First-principles data

amorphous In-Ga-Zn oxide (In:Ga:Zn = 3:2:1), O atom (bonded to 2 In and 2 Ga; 2.87 Å from the defect) at an O vacancy holding one H (charge -1; as H on metal; the missing O was bonded to 1 In, 1 Ga and 2 Zn; nearest metals Ga at 1.8 Å, Zn at 1.8 Å, In at 2.4 Å, Zn at 2.4 Å and Ga at 2.6 Å) by LAK on r²SCAN geometries (remark: such values missed their lab check; a learned potential made the glass; it may ionize in a larger cell; metals trap two of the electrons, and in HSE06 such forms are almost never as stable as charge +1) => ¹⁷O quadrupolar coupling constant C_Q -3.64 MHz
dissociation of adsorbed SiHCH₃ into adsorbed CH₃ and SiH on the Si-terminated Mo₅Si₃(110) surface by harmonic transition-state theory on r²SCAN+rVV10//rev-vdW-DF2 (remark: the same calculation in rev-vdW-DF2 missed its lab check on barriers) => log₁₀ of the forward rate constant k_f (s⁻¹) at 200 °C -4.1, log₁₀ of the forward rate constant k_f (s⁻¹) at 300 °C -1.2, log₁₀ of the forward rate constant k_f (s⁻¹) at 400 °C 0.8, log10 of the reverse rate constant in s⁻¹ at 300 °C, per site at unit coverages 1.3
HfC (Fm-3m), Ga dissolved, rich limits set by the pure elements or spontaneous vacancies, ignoring other compounds by RPBE on r²SCAN geometries (remark: the same calculation in r2SCAN missed its lab check) => equilibrium E_a for C-vacancy-assisted diffusion from the ground-state site, Hf-rich 2.96 eV, equilibrium E_a for C-vacancy-assisted diffusion from the ground-state site, C-rich 4.21 eV
Ru(0001), with a quarter layer of O in hcp hollows (2×2), F atom (bonded to C; one of 6 alike) of intact adsorbed hexafluoroacetylacetone (enol), coverage 0.99 per nm² by r²SCAN ΔSCF on r²SCAN+rVV10 geometries (remark: not checked against measurements) => core-level F 1s binding-energy shift (relative to F bonded to C in gaseous Hhfac, a mean over 6 such atoms, after adding the adsorbate-free surface's work function) -2.05 eV, initial-state part of the F 1s shift (relative to F bonded to C in gaseous Hhfac, a mean over 6 such atoms, after adding the adsorbate-free surface's work function) -0.16 eV, final-state (screening) part of the F 1s shift (relative to F bonded to C in gaseous Hhfac, a mean over 6 such atoms, after adding the adsorbate-free surface's work function) -1.89 eV
Si₃H₈ adsorbed on the Cl-precovered (8.5 nm⁻²), Co/Si-terminated CoSi(100) surface, 1.17 nm² cell by optB88-vdW//rev-vdW-DF2 (remark: the same calculation in rev-vdW-DF2 missed its lab check on clean surfaces; the surface itself rearranges; it may split as it lands; an adsorbate has partly split; an adsorbed state may be short-lived; it binds differently on the clean surface) => change in adsorbate binding energy from the clean surface (positive = weakened, negative = strengthened) 2.59 eV
HfZrO₄ (P-1), P_O, an ordered alloy, on the 2i site with 1 Hf + 2 Zr + 1 O neighbours at a mean 2.20 Å by HSE06 (remark: not checked against measurements) => upper limit of the stable charge-state range 7 e
monoclinic ZrO₂, Mn_Zr, charge 0, spin 3/2, about C1 symmetry, nucleus: O with 1 Mn at 1.93 Å and 2 Zr at 2.18 to 2.21 Å, 1.93 Å from the atom with the most spin by HSE06 => ¹⁷O principal hyperfine coupling constant (smallest in magnitude) -1.78 MHz, intermediate-magnitude principal value of the ¹⁷O hyperfine tensor -4.36 MHz, principal component of A(¹⁷O) with the largest absolute value 12.4 MHz, A_iso^core(¹⁷O) -1.38 MHz
quartz (SiO₂) (P3₂21), Ge_Si-S_O pair, in its lowest form at each charge by DD-r²SCAN (remark: not checked against measurements) => ε(+1/0) − E_v 3.00 eV, dε(+1/0)/dP, referenced to the VBM 63 meV/GPa, d[E_C − ε(+1/0)]/dP 66 meV/GPa
beta-Si₃N₄, Al_Si-Ti_Si pair, charge 0, spin 1/2, about C1 symmetry, nucleus: N with 3 Si at 1.74 to 1.76 Å, 2.8 Å from the atom with the most spin by r²SCAN on HSE06 geometries (remark: in a test radical the isotropic part was over 25% off the all-electron value) => isotropic part of the nitrogen-14 hyperfine tensor 9.81 MHz, nitrogen-14 anisotropic hyperfine parameter (A∥ − a)/2 6.86 MHz
the gas-phase oxidative addition Rh(acac)(CO) + H2S → RhH(acac)(SH)(CO), acac: acetylacetonate by ωB97X-D3(BJ) => product S-H distance for the bond that was broken 2.73 Å, S-H Mayer BO (cleaved bond, product) 0.04, Rh–S internuclear separation for the product's new bond 2.27 Å, MBO(Rh–S) for the new bond in the product 1.09, Rh–H internuclear separation for the product's new bond 1.49 Å, MBO(Rh–H) for the new bond in the product 0.95
gaseous W(vtms)(CO)4, name: tetracarbonyl(vinyltrimethylsilane)tungsten by G0W0@ωB97X-D3(BJ)//ωB97X-D3(BJ) (remark: not checked against measurements) => vertical ionization energy from occupied level 7 (counted from the HOMO, degenerate levels as one) 13.8 eV, vertical ionization energy from occupied level 8 (counted from the HOMO, degenerate levels as one) 13.9 eV, vertical ionization energy from occupied level 9 (counted from the HOMO, degenerate levels as one) 13.9 eV, vertical ionization energy from occupied level 10 (counted from the HOMO, degenerate levels as one) 14.4 eV, vertical ionization energy from occupied level 11 (counted from the HOMO, degenerate levels as one) 14.5 eV, vertical ionization energy from occupied level 12 (counted from the HOMO, degenerate levels as one) 14.6 eV
adsorbed HBr on the silicon-terminated (210) surface of HfSi (indexed with b < c < a) by RPBE//rev-vdW-DF2 (remark: the same calculation in rev-vdW-DF2 missed its lab check) => energy of adsorption (negative = exothermic) -0.18 eV
reaction of adsorbed Al(N(CH₃)₂)3 with adsorbed RuF₅ to give adsorbed Al(N(CH₃)₂)3F and RuF₄ on the Al/Ru-terminated (110) surface of RuAl by rev-vdW-DF2 (remark: this method missed its lab check; the barrier may be far too high, as the top wasn't joined to the reactant; no saddle, as the path falls straight to the products; further bonds break past the saddle) => activation energy along the proposed path, from separately adsorbed reactants 0.36 eV
Au₁ on bare wurtzite ZnO(10-10) by r²SCAN+rVV10 (remark: this method missed its lab check on barriers) => hopping barrier along the easiest diffusion direction 0.272 eV, hopping barrier in the direction with the second-lowest diffusion barrier 0.588 eV
c-In₂O₃, Mo_In, charge +2, spin 1/2, on the In site with 6 O at a mean 2.19 Å, about C2 symmetry, nucleus: Mo with 6 O at 1.87 to 2.19 Å, part of the defect and with the most spin by HSE06 (remark: transition-metal guests' couplings missed their lab check; the orbital term is left out, and may be large) => ⁹⁵Mo hyperfine A-tensor eigenvalue with the smallest absolute value 42.3 MHz, middle-magnitude principal component of the molybdenum-95 hyperfine interaction 71.9 MHz, largest-magnitude principal value of the ⁹⁵Mo hyperfine tensor 161 MHz, core-polarization contribution to the isotropic ⁹⁵Mo hyperfine constant 18.9 MHz
V_O+F near the a-Al₂O₃/SnO(001) interface, 2.7 Å into the SnO from interface 1 by r²SCAN+rVV10 (remark: one site in one model; includes a wider rearrangement of the stack; a lower state of another sort isn't counted; not checked against measurements) => F binding energy (positive if bound) relative to interstitial F 5.5 Å into SnO, Fermi level at the SnO VBM 0.54 eV, dissociation energy to interstitial F 5.5 Å inside the SnO, Fermi level at the middle of the SnO band gap 0.54 eV, dissociation energy to interstitial F 5.5 Å inside the SnO, Fermi level at the bottom of the SnO conduction band 0.54 eV
Rh (Fm-3m), interstitial-substitutional C-F pair, with F replacing Rh and displaced from the ideal lattice site,, 108-site supercell, 3.75 Å apart, sharing no host neighbours, C beside 6 Rh, F beside 3 Rh by r²SCAN => distance of the fluorine atom from its nominal lattice position 0.51 Å
zinc-blende BP, K_B by G0W0 from r²SCAN + r²SCAN relaxation energies (remark: not converged with the cell's size; a charge may not be stable; not checked against measurements) => ε(-1/-2) − E_v 1.95 eV
Sb_2 on bare Ge(100)-p(2×2) with tilted (buckled) dimers, lowest form found, unreacted with the surface by PBEsol (remark: the same calculation in r2SCAN+rVV10 missed its lab check) => per-atom atomisation energy of the adsorbed cluster into gas-phase atoms, leaving the clean slab 3.47 eV
gaseous RuI2, name: ruthenium diiodide by G0W0@ωB97X-D3(BJ)//ωB97X-D3(BJ) (remark: not checked against measurements) => vertical ionization energy from occupied level 1 (counted from the HOMO, degenerate levels as one) 9.4 eV, vertical ionization energy from occupied level 2 (counted from the HOMO, degenerate levels as one) 9.6 eV, vertical ionization energy from occupied level 3 (counted from the HOMO, degenerate levels as one) 9.7 eV, vertical ionization energy from occupied level 4 (counted from the HOMO, degenerate levels as one) 10.0 eV, vertical ionization energy from occupied level 5 (counted from the HOMO, degenerate levels as one) 10.3 eV, vertical ionization energy from occupied level 6 (counted from the HOMO, degenerate levels as one) 10.3 eV
hydroxylated monoclinic HfO2(001), with 7.6 bridging OH per nm², F atom (bonded to Mo, and to Hf of the surface) of intact adsorbed MoF6, coverage 0.95 per nm² by HSE06 ΔSCF on r²SCAN+rVV10 geometries (remark: not checked against measurements; at best metastable, as a reacted form is lower) => F 1s XPS chemical shift referenced to the F atom bonded to Mo in the free MoF₆ molecule -3.14 eV
CH₃C* → CH₃* + C* on Al-terminated NiAl(100) by RPBE//rev-vdW-DF2 (remark: not checked against measurements) => reaction energy with each species adsorbed separately -0.47 eV
Si vacancy near the SiO₂/4H-SiC interface on the polar faces (model 3), 5.8 Å into the 4H-SiC from interface 1, the Si face, (0001), of 4H-SiC against SiO2, at a site bonded to 4 C by r²SCAN (remark: one site in one model; the defect moves or rebonds away from this site; includes a wider rearrangement of the stack; the same calculation in HSE06 missed its lab check) => (+2/+1) charge transition level above the VBM of 4H-SiC 0.96 eV, (+1/0) charge transition level above the VBM of 4H-SiC 1.67 eV
IrSi (Pnma), Ti_Si, rich limits set by the pure elements or spontaneous vacancies, ignoring other compounds by optB86b-vdW on r²SCAN geometries (remark: not checked against measurements) => dissolution energy of Ti from bulk Ti (Ir-rich) -0.94 eV, dissolution energy of Ti from bulk Ti (Si-rich) 0.35 eV